DFT results

Formula & System & Theory & Cu 2p3/2 core-level binding energy (CLBE, Fermi-level reference, aligned to one measured peak) [eV] & Cu 2p3/2 CLS relative to the substrate component [eV] \\
\hline
adsorbate-free Cu(111) & surface Cu atom (bonded to 9 Cu, and to O of the adsorbate; 0.1 Å above the adsorbate-free surface's top heavy atom) beside intact adsorbed acetic acid, areal coverage of 1.14 per square nanometer & PBEsol ΔSCF on r2SCAN+rVV10 geometries & 932.46 & -0.35 \\